DFT results

Calculations on SrTiSi2O7 in Cmcm with r2SCAN yield a mean phonon frequency ⟨ω⟩ for Sr atoms of 119 1/cm, a mean phonon frequency ⟨ω⟩ for Ti atoms of 354 1/cm, a mean phonon frequency ⟨ω⟩ for Si atoms of 606 1/cm and a mean phonon frequency ⟨ω⟩ for O atoms of 487 1/cm. With r2SCAN, we obtain for L12 Cu3Al in No. 221 a mean phonon frequency ⟨ω⟩ for Cu atoms of 161 1/cm and a mean phonon frequency ⟨ω⟩ for Al atoms of 273 1/cm. With r2SCAN, we obtain for orthorhombic Ba2PaO4 (barium protactinium oxide) in No. 55 a mean phonon frequency ⟨ω⟩ for Ba atoms of 104 1/cm, a mean phonon frequency ⟨ω⟩ for Pa atoms of 134 1/cm and a mean phonon frequency ⟨ω⟩ for O atoms of 312 1/cm. With r2SCAN+rVV10, we obtain for hexagonal molybdenum ditelluride in No. 187 a mean phonon frequency ⟨ω⟩ for Mo atoms of 205 1/cm and a mean phonon frequency ⟨ω⟩ for Te atoms of 135 1/cm. With r2SCAN+rVV10, we obtain for orthorhombic K2ZnSiSe4 in No. 70 a mean phonon frequency ⟨ω⟩ for K atoms of 91 1/cm, a mean phonon frequency ⟨ω⟩ for Zn atoms of 140 1/cm, a mean phonon frequency ⟨ω⟩ for Si atoms of 373 1/cm and a mean phonon frequency ⟨ω⟩ for Se atoms of 132 1/cm. Calculations on SrGeIrO6 in P-31c with r2SCAN yield a mean phonon frequency ⟨ω⟩ for Sr atoms of 127 1/cm, a mean phonon frequency ⟨ω⟩ for Ge atoms of 259 1/cm, a mean phonon frequency ⟨ω⟩ for Ir atoms of 201 1/cm and a mean phonon frequency ⟨ω⟩ for O atoms of 466 1/cm. Calculations on tetragonal CuAl2AsSe2 in No. 119 with r2SCAN yield a mean phonon frequency ⟨ω⟩ for Cu atoms of 117 1/cm, a mean phonon frequency ⟨ω⟩ for Al atoms of 303 1/cm, a mean phonon frequency ⟨ω⟩ for As atoms of 181 1/cm and a mean phonon frequency ⟨ω⟩ for Se atoms of 159 1/cm. With r2SCAN, we obtain for MnGa2S4 in I-4 a mean phonon frequency ⟨ω⟩ for Mn atoms of 163 1/cm, a mean phonon frequency ⟨ω⟩ for Ga atoms of 181 1/cm and a mean phonon frequency ⟨ω⟩ for S atoms of 259 1/cm.